Computed values

NaGdSiS4 in P212121, orthorhombic
functional: r2SCAN
formation energy: -1.54 eV per atom

arsenic(III) oxide in C2, monoclinic
functional: r²SCAN+rVV10
formation energy: -1.27 eV per atom
measured: As2O3 (claudetite, P21/c): formation enthalpy = -156.2 kcal/mol, or -1.355 eV/atom (single crystal, 298 K)

Nd3Ru4Os2P6 in I-4m2
functional: r2SCAN
formation energy: -1.02 eV per atom

MgZn2P2 in I-42d, tetragonal
functional: r²SCAN+rVV10
formation energy: -0.41 eV per atom

RbZn2(BO3)Br2 in R32, rhombohedral
functional: r2SCAN
formation energy: -1.92 eV per atom

MnIr2 in Pnma, orthorhombic
functional: r2SCAN
formation energy: -0.29 eV per atom

CaAuF7 in P-1, triclinic
functional: PBE
formation energy: -1.91 eV per atom

lead manganite in P1, triclinic
functional: r²SCAN+rVV10
formation energy: -1.66 eV per atom

tondiite (Cu3Mg(OH)6Cl2)
functional: r²SCAN+rVV10
formation energy: -1.23 eV per atom

SrNi5As3 in Cmcm, orthorhombic
functional: r2SCAN
formation energy: -0.55 eV per atom

Rb2KYF6 in R3
functional: r2SCAN
formation energy: -3.56 eV per atom

TlAgCdTe2 in I-4m2, tetragonal
functional: r²SCAN+rVV10
formation energy: -0.31 eV per atom